{"compound": "MgScAlO4 (magnesium scandium aluminum oxide)", "space_group": "Imma, No. 74", "method": "HSE06", "calculated minimum direct band gap [eV]": 6.02, "ρ_calc [g/cm^3]": 3.56, "decomposition energy (negative if stable) [meV per atom]": 71}
{"compound": "D03 Ti3Nb", "method": "PBEsol", "ρ_calc [g/cm^3]": 5.89, "decomposition energy (negative if stable) [meV per atom]": 82, "total density of states (TDOS) at EF [per eV per atom]": 2.08}
{"compound": "intermetallic K2SrAu4", "space_group": "R-3m, No. 166", "method": "r2SCAN+rVV10", "modulus of rigidity [GPa]": 5, "Young's modulus [GPa]": 14}
{"compound": "ZrTi2C (zirconium titanium carbide)", "space_group": "Cmmm, No. 65", "method": "r2SCAN", "root-mean-square Fermi speed ⟨v_F²⟩^(1/2) [10⁵ m/s]": 3.46, "Drude plasma frequency for E ∥ a [eV]": 3.08, "plasma energy along the b direction [eV]": 4.40, "unscreened plasma frequency along c [eV]": 4.08}
{"compound": "Zn2Si2SbAs3", "space_group": "C2, No. 5", "system": "(3 0 -1) surface", "method": "r2SCAN", "specific surface energy [J/m2]": 0.7}
{"compound": "C38-type MnAlGe", "method": "r2SCAN, from the Fermi surface", "⟨ħω_p⟩ [eV]": 3.58}
{"compound": "intermetallic Ti5Tc3", "space_group": "P4/mmm, No. 123", "method": "r2SCAN", "B0 [GPa]": 164}
{"compound": "Cu6MoO8", "space_group": "R-3", "method": "r2SCAN+U", "site magnetic moment (max.) [Bohr magnetons]": 1.29, "μ_0M_s [T]": 0.00, "FM stabilisation energy against the most favourable competing order [meV per magnetic atom]": -50}
{"compound": "β-Ga2O3", "space_group": "C2/m, No. 12", "method": "HSE06", "largest principal value of the lattice thermal conductivity tensor at room temperature (HSE06, phonon BTE) [W/mK]": 20.71}
{"compound": "intermetallic LaMg2Bi2", "space_group": "P-3m1, No. 164", "method": "optB86b-vdW", "calculated E_gap [eV]": 0.0}
{"compound": "Gd3AlO (gadolinium aluminum oxide)", "space_group": "Pm-3m, No. 221", "method": "r2SCAN, with a whole hole", "remark": "may be 1 to 2 eV off in a magnet with no gap", "full-core-hole first-peak position in O 1s XAS [eV]": 531.83, "O K-edge energy at the first inflection point (full core hole) [eV]": 531.2, "photon energy of the most intense O 1s NEXAFS resonance with a full core hole [eV]": 536.0}
{"compound": "ScB3O6", "space_group": "C2, No. 5", "method": "r2SCANh", "calculated minimum direct band gap [eV]": 6.13, "ρ_calc [g/cm^3]": 2.52, "decomposition energy (negative if stable) [meV per atom]": 43}